Calculated properties

Compound & System & Method & Remark & log10 of the rate coefficient in s⁻¹ for crossing the barrier out of the adsorbed state at 100 °C & log10 of the rate coefficient in s⁻¹ for crossing the barrier out of the adsorbed state at 200 °C & log10 of the rate coefficient in s⁻¹ for crossing the barrier out of the adsorbed state at 300 °C & log10 of the rate coefficient in s⁻¹ for crossing the barrier out of the adsorbed state at 400 °C \\
\hline
non-crystalline HfO$_2$ with 6.7 surface OH per nm² & reaction O-H* + ZrCl4 → O-ZrCl3* + HCl (first ligand exchange), periodic surface cell, 1.19 nm² & transition-state theory on rev-vdW-DF2//r2SCAN+rVV10 & r2SCAN+rVV10 missed its lab check on barriers; one patch of a glass that a learned potential made; the saddle may be that of another motion & -0.4 & 2.6 & 4.6 & 5.9 \\